DFT results

Crystal, Space group, System, Functional, Remark, IP [eV]
CuNa2F4, P2_1/c, "(010) slab, 13.8 Å film", LDA, -, 5.36
CaOCl, -, "neutral Cl vacancy (VCl) in a sheet, 24-atom cell", PBEsol, doubtful, 6.47